Simulation summary

| crystal | space group | case | functional | remark | E_f [eV] |
|---|---|---|---|---|---|
| La3Pt3Ge (lanthanum platinum germanide) | P-1, #2 | Va_{Ge}^×, 28-atom cell, from the pure elements | DFT-HSE06 | doubtful: it includes the strain energy of another functional's geometry | 1.53 |
| Cu-Al compound Cu2Al5 | R-3m, #166 | Va_{Al}^× (next to 9 Al and 3 Cu), 49-atom cell, Al-rich | DFT-r2SCAN | - | 0.95 |
| LaLuAl2O6 (lanthanum lutetium aluminum oxide) | Imm2, #44 | Va_{La}^×, 40-atom cell, from the pure elements | DFT-PBEsol | - | 12.95 |
| HgZn3Te4 (mercury zinc telluride) | Pm, #6 | Va_{Zn}^× (site 2 of 3), 32-atom cell, from the pure elements | GAM | doubtful: it includes the strain energy of another functional's geometry | 1.53 |
| Ta-W compound Ta3W4 | I4/mmm, #139 | Va_{Ta}^× (14-fold site), 35-atom cell, Ta-rich | r²SCAN+SOC | doubtful: it includes the strain energy of another functional's geometry | 4.40 |
| Hf-Zn compound HfZn8 | I4/mmm, #139 | Va_{Zn}^× (next to 2 Hf and 10 Zn), 27-atom cell, Hf-rich | DFT-PBEsol | - | 0.74 |
| Pd5Au | C2/m | neutral C interstitial, 36-atom cell, Au-rich | DFT-PBEsol | - | 0.76 |
| La4As2SbBi | P2/m | neutral La vacancy (next to 3 As, 1 Bi and 2 Sb), 32-atom cell, from the pure elements | r²SCAN+SOC | doubtful: it includes the strain energy of another functional's geometry | 5.88 |
| Ga8TeSe5S2 | P1, #1 | Te_{Ga}^× (site 6 of 8), 32-atom cell, from the pure elements | r²SCAN+D3(BJ) | - | 2.94 |
| Ru2CuZn9 | P4/mmm | neutral Zn-on-Cu antisite, 48-atom cell, from the pure elements | MACE-MPA-0 (machine-learned potential) | - | 0.14 |
| Ca3TlN (calcium thallium nitride) | Pm-3m, #221 | Va_{Ca}^×, 40-atom cell, from the pure elements | rMS-RPBEl | doubtful: it includes the strain energy of another functional's geometry | 2.52 |
| HfSn3S6Se2 | C2/m, #12 | S_{Se}^×, 24-atom cell, from the pure elements | DFT-HSE06 | doubtful: it includes the strain energy of another functional's geometry | -0.12 |
| CoCl3 (cobalt chloride) | - | Va_{Cl}^× in a sheet, 32-atom cell, Cl-rich | mBEEF | doubtful: it includes the strain energy of another functional's geometry | 7.13 |
| Ta4Nb3VC8 (tantalum niobium vanadium carbide) | P2/m, #10 | C_{i}^×, 32-atom cell, from the pure elements | DFT (LDA) | doubtful: it includes the strain energy of another functional's geometry | 3.54 |
| Y8Ge3PS4 | R-3m, #166 | Y_{i}^×, 32-atom cell, from the pure elements | DFT-HSE06 | doubtful: it includes the strain energy of another functional's geometry | 4.35 |
| La4IrSe2S | P2/m | neutral Ir vacancy, 32-atom cell, from the pure elements | DFT-r2SCAN | - | 1.99 |
| Zr2PdSb3 (zirconium palladium antimonide) | P-4m2, #115 | Va_{Pd}^×, 24-atom cell, from the pure elements | PET-OMAD-S (machine-learned potential) | - | 1.14 |
| Hf-Zr-Ta-Fe compound Hf2ZrTaFe8 | P3m1, #156 | Fe_{Hf}^× (next to 12 Fe, 3 Hf and 1 Zr), 36-atom cell, from the pure elements | DFT-PBEsol | - | 1.21 |
| Pb6CdSnS8 (lead cadmium tin sulfide) | P2/m, #10 | Va_{S}^× (next to 2 Cd and 4 Pb), 32-atom cell, from the pure elements | DFT-r2SCAN | - | 2.59 |
| MgCd6ZnSe8 (magnesium cadmium zinc selenide) | I-4m2, #119 | Va_{Cd}^×, 32-atom cell, from the pure elements | DFT-PBEsol | doubtful | 3.29 |
| TiNb2Ge2 (titanium niobium germanide) | P4/mbm, #127 | Va_{Nb}^×, 30-atom cell, from the pure elements | DFT-PBEsol | - | 2.55 |
| Sn3GeSi12 | Cm, #8 | Va_{Sn}^× (next to 3 Si and 1 Sn), 32-atom cell, from the pure elements | PET-OMat-S (machine-learned potential) | - | 0.34 |
| Fe-Co compound FeCo2 | P4/mmm, #123 | Co_{Fe}^×, 24-atom cell, Fe-rich | DFT-r2SCAN | - | 0.64 |
| NpAsSe | P4/nmm, #129 | Va_{As}^×, 24-atom cell, from the pure elements | SOGGA | doubtful: it includes the strain energy of another functional's geometry | 1.80 |